DFT results

A neutral O interstitial in Au3Ag3Al2 (P-62m) (24-atom cell, from the pure elements) was studied in r2SCAN+D4, where its energy of formation equals -1.80 eV.

An As-for-Ge substitution (site 8 of 8) in Sn3Ge8Si (Cm, no. 8) (1 out of 24) was studied in r2SCAN (remark: doubtful), where its energy of substitution equals 0.26 eV.